DFT results

compound & symmetry & method & result \\
\hline
Zr₂Co₂Ag & P4/mbm & DFT-r2SCAN & net magnetic moment 0.00 μB per atom \\
NaSH & P2₁/m & DFT-r2SCAN & mean Bader basin volume (Na) 9.7 Å³; mean Bader basin volume (H) 6.2 Å³; mean Bader basin volume (S) 35.1 Å³ \\